Calculated properties

Within r²SCAN, Al_Pt–V_Pt defect complex in cubic AlPt (space group P2_13) (remark: not checked against measurements) is found to have an association energy for Pt vacancy and Al on Pt's site (energy cost of separating the pair) of 0.10 eV.